First-principles data

Formula; Symmetry; Case; Method; Remark; Result
fluorinated m-HfO2(-111) at a coverage of 18.3 F atoms nm⁻²; -; "surface Hf atom (bonded to 4 F and O, and to 2 O of the adsorbate; 0.3 Å above the adsorbate-free surface's top heavy atom) beside intact adsorbed Si(OEt)4, adsorption density 0.76 nm⁻²"; r2SCAN ΔSCF on r2SCAN+rVV10 geometries; "its lab check passed, but had no case like this; the surface is metastable, as it has a lower form; its calibration, in a metal, may not carry over; a bond of the surface opens; less sure for a transition metal in a compound"; core-level Hf 4f7/2 binding energy (from the vacuum level of the adsorbate-free surface, calibrated to one measured line) 24.65 eV
ZnO (P63mc) with Mn on 6.25% of the Zn sites (2.6×10²¹ cm⁻³); -; periodic array of neutral dopants, at the undoped r2SCAN lattice, no spin-orbit coupling; TASK on r2SCAN geometries; not checked against measurements; "shift of the conduction band edge on doping (aligned at the host's cores) 0.071 eV; spectral weight kept by the conduction band edge 98 %; share of the conduction band edge on Mn 2.1 %; spin splitting of the conduction band edge (minority minus majority) 0.150 eV"
near-interfacial V_O defect with one N atom added, a-HfO2 on a-In2O3; -; in the amorphous In2O3, 2.4 Å away from interface 1; HSE; "one site in one model; the glass itself may hold the carrier; includes a wider rearrangement of the stack; this method missed its lab check"; transition level above valence band of amorphous In2O3 (+5/+4) 1.78 eV
interstitial C near the interface of Al2O3 on 4H-SiC(0001); -; 5.4 Å into the 4H-SiC from interface 2, the C face, (000-1), of 4H-SiC against Al2O3, bonded to 1 C + 2 Si at charge +2, bonded to 4 Si at charge -2; TASK; "one site in one model; the defect moves or rebonds away from this site; its depth differs with its charge; the same calculation in HSE06 missed its lab check"; transition level above valence band of 4H-SiC (-1/-2) 2.21 eV
BH3* → BH2* + H* on Rh(100); -; -; harmonic transition-state theory on RPBE//rev-vdW-DF2; -; "log10 of the forward rate constant in s⁻¹ (200 °C) 13.0; log10 of the forward rate constant in s⁻¹ (300 °C) 13.1; log10 of the forward rate constant in s⁻¹ (400 °C) 13.1; log10 of the backward rate constant in s⁻¹ (300 °C, per site at unit coverages) 8.9; log10 of the reaction probability per collision from the gas (300 °C) 0.0"
TS2 (AlCl2(H2O)-AsH2 + HCl, Al–As cleavage, AlAs cluster model, aq.); -; "3 further explicit waters, etchant at 1 mol/L, its parts already together, a path on which the metal first binds the new group; at this point: Al-Cl forms"; B3LYP-D4/C-PCM; -; "Al-As distance (bond to the leaving group) 2.623 Å; magnitude of the imaginary frequency 71 cm-1; Al-Cl distance (forming bond) 3.113 Å; angle between the forming bond and the bond to the leaving group 78 degrees"
α-SnO; P4/nmm; F atom occupying an O lattice site paired with a Na atom occupying a Sn lattice site, charge 0, atom: O with 3 Sn at 2.14 to 2.16 Å and 1 Na at 2.27 Å, 2.3 Å from the defect; PBEsol ΔSCF on r2SCAN geometries; such values missed their lab check; core-level O 1s binding-energy shift (relative to the perfect crystal) -0.31 eV
AlN; -; Ca atom occupying an Al lattice site paired with a Mg atom occupying an Al lattice site, charge 0, spin 1, about Cs symmetry, nucleus: N with 4 Al at 1.86 to 1.90 Å, 2.79 Å from the atom with the most spin, mean of 2 alike; r2SCAN on HSE06 geometries; "the ground state is unsure; the sign means little, as η is near 1"; quadrupole coupling eQVzz/h of ¹⁴N -0.19 MHz
beta-Ga2O3; -; Ca atom occupying a Ga lattice site paired with the O vacancy, 3 Ga around the O site (mean 1.91 Å) and 6 O around the Ga site (mean 2.00 Å), M = 1 μ_B for charge 0, 0 μ_B for charge -1, charge -1 in its metastable form; r2SCAN + one-dimensional multiphonon theory with HSE06 coupling; "one charge is never the lowest (negative U); the host also self-traps holes; other routes probably dominate; such values missed their lab check badly, and real capture can be far faster"; direct multiphonon capture cross-section at 300 K (hole capture at charge -1) 1.5e-16 cm²
non-crystalline In-Zn oxide of metal composition In:Zn = 1:5; -; "H atom (neighbours Zn at 1.63 Å (which has 3 O), In at 1.88 Å (5 O), Zn at 2.19 Å (4 O); nearest O at 2.56 and 2.62 Å) at interstitial H (charge -1; as H on metal; nearest metals Zn at 1.6 Å, In at 1.9 Å, Zn at 2.2 Å, Zn at 3.1 Å and In at 3.2 Å)"; HSE06 on r2SCAN geometries; "such values missed their lab check, which had only other elements; a learned potential made the glass; usually not the lowest form at this charge; includes a lasting rearrangement of the glass"; "quadrupole coupling C_Q of ²H 0.079 MHz; field-gradient asymmetry η 0.30"
gas-phase ion-pair formation e⁻ + Cu(OH)(iPr-amd) → Cu(iPr-amd)⁺ + OH⁻ + e⁻; -; iPr-amd: N,N'-diisopropylacetamidinato; ωB97M-V//ωB97X-D3(BJ); not checked against measurements; thermochemical threshold energy at 0 K 8.15 eV
CdTe; F-43m; one-dimensional strain normal to (111), laterally clamped; r²SCAN; -; "volume change (at 15% tensile strain) 15.0 %; volume change (at 18% tensile strain) 18.0 %"
Ge4SeS3; P-1; interstitial C, an ordered alloy; r2SCAN+rVV10; -; "distance from the C atom to its nearest neighbour, S (charge +2) 1.80 Å; distance from the C atom to its nearest neighbour, S (charge +1) 1.76 Å; distance from the C atom to its nearest neighbour, S (charge 0) 1.78 Å; distance from the C atom to its nearest neighbour, S (charge -1) 1.72 Å; distance from the C atom to its nearest neighbour, S (charge -2) 1.74 Å"
gaseous Mo(CO)5(SMe2); -; name: pentacarbonyl(dimethyl sulfide)molybdenum; binary-encounter-Bethe (BEB) theory on G0W0 levels//ωB97X-D3(BJ); not checked against measurements; "total electron-impact ionization cross section at 8 eV 0.203 Å²; total electron-impact ionization cross section at 10 eV 1.40 Å²; total electron-impact ionization cross section at 12 eV 2.74 Å²; total electron-impact ionization cross section at 15 eV 4.97 Å²; total electron-impact ionization cross section at 20 eV 11.3 Å²; total electron-impact ionization cross section at 30 eV 21.0 Å²"
reaction MoHCp(CO)3* → MoCp(CO)3* + H* on Mo(110) precovered with 11.4 O per nm²; -; lateral cell area: 1.75 nm²; optB88-vdW//rev-vdW-DF2; "the same calculation in rev-vdW-DF2 missed its lab check on clean surfaces' barriers; a bond is so stretched that an adsorbate may be little more than its pieces; it may split as it lands; the layer has a lower arrangement that the search missed"; activation barrier from the adsorbed reactant 0.66 eV
bare α-Al2O3(1-102); -; "surface O atom (bonded to H and 3 Al; donating an H bond to Br; 0.1 Å above the adsorbate-free surface's top heavy atom) beside reacted HBr (split into Br (on Al) and H (on O)), coverage 0.82 per nm²"; r2SCAN on r2SCAN+rVV10 geometries; other products may be lower; "Bader charge of O (ground state) -1.54 e; Bader charge of O (with the core hole, counting its charge) -0.94 e"
the gas-phase dissociative ionization e⁻ + In(SiCl3)Cl2 → InCl2⁺ + SiCl3 + 2 e⁻; -; -; CCSD(T)//ωB97X-D3(BJ); not checked against measurements; thermochemical threshold energy at 0 K 10.68 eV
slab model of the tetragonal Hf0.5Zr0.5O2 (100) surface (P42/nmc, free-standing, 8 cation layers); -; 1 NH3 adsorbed on each side of the slab per 37 Å² cell, Hf and Zr on alternating planes, indexed to a 3.6 × 3.6 × 5.2 Å bulk cell; r2SCAN+rVV10; "not checked against measurements; it may have no barrier to the lower form; only metastable"; "spacing between cation layers 1 and 2 (counted from the surface, mean of both faces) 1.423 Å; spacing between cation layers 2 and 3 (counted from the surface, mean of both faces) 2.069 Å; spacing between cation layers 3 and 4 (counted from the surface, mean of both faces) 1.620 Å; spacing between cation layers 4 and 5 (counted from the surface, mean of both faces) 1.956 Å"
H interstitial in amorphous In-Sn-O (In:Sn = 5:1); -; mean over 6 sites with 1 In + 1 Sn around the site, Fermi level at the conduction band minimum, against ½H2; HSE; "a learned potential made the glass; not checked against measurements"; formation energy (charge -1, counting only the hydride at -1) 1.65 eV
AlAs (F-43m) with C on 1.56% of the Al sites (3.4×10²⁰ cm⁻³); -; periodic array of neutral dopants, at the undoped r2SCAN lattice, no spin-orbit coupling; TASK on r2SCAN geometries; not checked against measurements; "magnetic moment per dopant 0.93 μB; magnetic moment on C 0.15 μB; magnetic moment on C's neighbors 0.18 μB"
amorphous Co35Ti65; -; melt-quenched, begun with parallel moments, atoms at rest; PBEsol + Kubo-Greenwood; "this method missed its lab check on glasses; a learned potential made the glass"; "residual resistivity of one spin channel alone (spin parallel to the starting moments) 320 μΩ cm; residual resistivity of one spin channel alone (spin antiparallel to the starting moments) 320 μΩ cm"
4H-SiC; P6_3mc; Al atom occupying a Si lattice site paired with a vanadium atom occupying a Si lattice site, most favourable atomic arrangement for each defect charge; HSE; "the pair may not be bound; not checked against measurements"; "transition level above valence band (-1/-2) 2.58 eV; pressure coefficient of the transition level's height above the valence band (-1/-2) 17 meV/GPa; pressure coefficient of the transition level's depth below the conduction band (-1/-2) -15 meV/GPa"
NiSi2; Fm-3m; Mn hopping between interstitial positions; r²SCAN; -; "Bader charge of Mn (in the lowest state) 0.24 e; magnetic moment of Mn (in the lowest state) 1.63 μB; relaxation volume (in the lowest state) 5.2 Å³; shortest Mn-Si distance (in the lowest state) 2.41 Å; shortest Mn-Ni distance (in the lowest state) 2.74 Å"
polar orthorhombic (Pca21) HfO2 with Y on 6.25% of the cation sites and compensating vacancies on 1.56% of the O sites; -; film orientation (111), biaxial strain +3%, one Hf30Y2O63 SQS, switching path: uniform, via Pbcm, oxygen through the cation planes; HSE06 on r2SCAN+rVV10 geometries; -; calculated band gap (at the transition state) 4.95 eV
GaN; -; Ca atom occupying a Ga lattice site paired with a Ge atom occupying a Ga lattice site, charge +1, spin 1/2, about C1 symmetry, nucleus: Ga with 4 N at 1.92 to 1.98 Å, 1.98 Å from the atom with the most spin; DD-PBE0 on HSE06 geometries; the isotropic part lacks core polarization; "isotropic ⁶⁹Ga hyperfine coupling a -79.9 MHz; axial ⁶⁹Ga hyperfine coupling b (A∥ = a + 2b) -1.98 MHz"
monoclinic ZrO2; P2_1/c; C atom occupying an O lattice site paired with a Sr atom occupying a Zr lattice site, 0 charge state, on the oxygen site with 3 zirconium neighbors between 2.05 and 2.16 Å; r²SCAN; such values missed their lab check; "initial-state O 1s binding-energy shift from the perfect crystal (one atom 2.3 Å from the defect's centre) 1.73 eV; initial-state O 1s binding-energy shift from the perfect crystal (one atom 2.5 Å from the defect's centre) -0.25 eV; initial-state O 1s binding-energy shift from the perfect crystal (one atom 2.6 Å from the defect's centre, the lower in value of 2 sorts there) -0.55 eV; initial-state O 1s binding-energy shift from the perfect crystal (one atom 2.6 Å from the defect's centre, the higher in value of 2 sorts there) 1.57 eV; initial-state O 1s binding-energy shift from the perfect crystal (one atom 2.9 Å from the defect's centre) 0.23 eV; initial-state O 1s binding-energy shift from the perfect crystal (one atom 3.0 Å from the defect's centre) 0.13 eV"
As vacancy in the interface region of Al2O3 on As-terminated In0.5Ga0.5As(001); -; In0.5Ga0.5As side of interface 1 (upper As-terminated (001) face, against Al2O3), 9.7 Å deep, coordinated by 2 Ga + 2 In; HSE; "one site in one model; this method missed its lab check"; isotropic Ga-69 hyperfine coupling of the atom with the most spin (charge state 0) 1851.1 MHz
CuAu-I ordered InGaAs2; P-4m2; Pd on Ga's site, net spin 0 μB at charge +1 and 1 μB at charge 0; r²SCAN; -; "mass-weighted displacement ΔQ between the charge states (+1/0) 1.12 amu^½ Å; largest displacement of an atom between the charge states (+1/0) 0.04 Å"
a-InGaZnO4 (6.9 OH/nm²); -; band of the O-H stretch of hydrogen-bonded OH bonded to Ga and In (one mode per cell) at the reacting site after the step O-H* + TiCl4 → O-TiCl3* + HCl, A_cell = 1.2 nm²; rev-vdW-DF2; "not checked against measurements; one small patch, and a learned potential made the glass; the product may have lower forms"; infrared intensity (per cell, field normal to the surface) 40 km/mol
bare WC(0001), ending in W; -; ordered monolayer of the carboxylic acid C13H26O2 (R-COOH → RCOO* + ½ H2, R = dodecyl), grafting density 3.9 molecules/nm², 2 per simulation cell; r2SCAN+rVV10 on rev-vdW-DF2 geometries; "not checked against measurements; a carboxylate has bent over, and binds through its carbon too"; reaction energy per molecule (from the uncoated surface and the gas, negative if favourable) -2.90 eV
Al3YN4; Cm; K atom occupying an Y lattice site, ordered phase of the alloy; r²SCAN; this charge state isn't settled; "distance from the K atom to its nearest neighbour, N (charge 0) 2.27 Å; displacement of the K atom from the lattice site (charge 0) 0.25 Å; distance from the K atom to its nearest neighbour, N (charge -1) 2.26 Å; displacement of the K atom from the lattice site (charge -1) 0.22 Å; distance from the K atom to its nearest neighbour, N (charge -2) 2.33 Å; displacement of the K atom from the lattice site (charge -2) 0.08 Å"
InF3 (bulk); R-3c; etch reaction InF3(s) + 2 iPrOH(g) → InF(OiPr)2(g) + 2 HF(g); rev-vdW-DF2//r2SCAN+rVV10; only r2SCAN+rVV10 has a lab check's verdict; overall reaction energy per atom removed 3.30 eV